Simulation summary

According to RPBE, an ordered substitutional alloy with Cd occupying 1/16 of the Mo sites in molybdenum (space group No. 229) (neutral Mo15Cd supercell, space group Pm-3m, uniaxial tension along [100], transverse stresses relaxed) has a true tensile stress σ at ε = 12.5% of 19.9 GPa, a true tensile stress σ at ε = 13.8% of 19.3 GPa and a true tensile stress σ at ε = 15% of 18.8 GPa.
According to GGA-PBEsol, niobium(IV) carbide (space group No. 225) (under uniaxial tension along [110], all other stress components relaxed) (remark: past the first instability in r2SCAN) has a true tensile stress σ at ε = 40% of 62.8 GPa, a true tensile stress σ at ε = 42.5% of 62.2 GPa and a true tensile stress σ at ε = 45% of 61.3 GPa.
At the RPBE level, beryllium (space group No. 194) (under uniaxial tension along [0001], all other stress components relaxed) shows a true tensile stress σ at ε = 1% of 3.58 GPa, a true tensile stress σ at ε = 2.5% of 8.74 GPa, a true tensile stress σ at ε = 5% of 15.4 GPa, a true tensile stress σ at ε = 7.5% of 18.4 GPa, a true tensile stress σ at ε = 10% of 20.2 GPa and a true tensile stress σ at ε = 12.5% of 21.0 GPa.
According to r²SCAN, wolfram (space group No. 223) (A15-type, [110] tensile loading, transverse and shear stresses relaxed) (remark: past the first instability in r2SCAN) has a true tensile stress σ at ε = 17.5% of 35.6 GPa, a true tensile stress σ at ε = 20% of 36.4 GPa, a true tensile stress σ at ε = 22.5% of 36.3 GPa and a true tensile stress σ at ε = 25% of 35.4 GPa.
At the GGA-PBEsol level, an ordered substitutional alloy with Cu occupying 1/8 of the Ti sites in titanium(III) nitride (space group No. 225) (R3m Ti7CuN8 cell, zero net charge, [100] tensile loading, transverse and shear stresses relaxed) (remark: the cell distorts with no load, and only one orientation of that was followed) shows a true tensile stress σ at ε = 1% of 3.39 GPa, a true tensile stress σ at ε = 2.5% of 8.42 GPa, a true tensile stress σ at ε = 5% of 15.8 GPa, a true tensile stress σ at ε = 6.2% of 18.3 GPa, a true tensile stress σ at ε = 7.5% of 20.0 GPa and a true tensile stress σ at ε = 8.8% of 21.0 GPa.
According to GGA-PBEsol, niobium trialuminide (space group No. 139) (D022, uniaxial [100] tension under a fixed hydrostatic pressure of 4 GPa, all other stress components relaxed, stress and strain taken as increments from the hydrostatic state) has a true tensile stress σ at ε = 13.8% of 23.5 GPa and a true tensile stress σ at ε = 14.4% of 23.6 GPa.
At the GGA-PBEsol level, CaO (space group Fm-3m) (in tension along [110], other stresses relaxed) (remark: past the first instability in r2SCAN) shows a true tensile stress σ at ε = 32.5% of 24.4 GPa and a true tensile stress σ at ε = 35% of 24.0 GPa.
According to GGA-PBEsol, molybdenum hemicarbide (space group No. 60) (ζ-Fe2N-type structure (a < c < b), uniaxial tension along [100], other stresses relaxed) has a true tensile stress σ at ε = 1% of 3.23 GPa, a true tensile stress σ at ε = 2.5% of 7.54 GPa, a true tensile stress σ at ε = 5% of 13.7 GPa, a true tensile stress σ at ε = 7.5% of 18.6 GPa, a true tensile stress σ at ε = 10% of 22.4 GPa and a true tensile stress σ at ε = 12.5% of 25.5 GPa.
According to r²SCAN, cadmium(II) telluride (space group No. 216) (strained along the (100) plane normal, no lateral cell relaxation) (remark: past the first instability in r2SCAN) has a true tensile stress σ at ε = 27% of 9.66 GPa, a true tensile stress σ at ε = 30% of 10.2 GPa, a true tensile stress σ at ε = 33% of 10.7 GPa, a true tensile stress σ at ε = 36% of 11.1 GPa, a true tensile stress σ at ε = 39% of 11.4 GPa and a true tensile stress σ at ε = 42% of 11.6 GPa.
According to r²SCAN, platinum dialuminide (space group No. 225) (C1 (fluorite) structure, fully relaxed tensile deformation in the [210] direction) (remark: past the first instability in r2SCAN) has a true tensile stress σ at ε = 10% of 11.1 GPa, a true tensile stress σ at ε = 12.5% of 13.4 GPa, a true tensile stress σ at ε = 15% of 15.9 GPa, a true tensile stress σ at ε = 17.5% of 18.6 GPa, a true tensile stress σ at ε = 20% of 20.9 GPa and a true tensile stress σ at ε = 22.5% of 23.0 GPa.
At the RPBE level, trinickel silicide (space group No. 221) (L12, pulled along [111], free to relax laterally and in shear) (remark: past the first instability in r2SCAN) shows a true tensile stress σ at ε = 10% of 21.6 GPa, a true tensile stress σ at ε = 12.5% of 24.5 GPa, a true tensile stress σ at ε = 15% of 26.5 GPa, a true tensile stress σ at ε = 17.5% of 27.7 GPa, a true tensile stress σ at ε = 20% of 28.3 GPa and a true tensile stress σ at ε = 22.5% of 28.5 GPa.
At the r²SCAN level, ZrN (space group Fm-3m) (under a constant hydrostatic pressure of 4 GPa, in tension along [100], other stresses relaxed, stress and strain counted from the hydrostatic state) (remark: past the first instability in r2SCAN) shows a true tensile stress σ at ε = 10% of 31.7 GPa, a true tensile stress σ at ε = 12.5% of 33.1 GPa, a true tensile stress σ at ε = 15% of 32.6 GPa and a true tensile stress σ at ε = 17.5% of 31.7 GPa.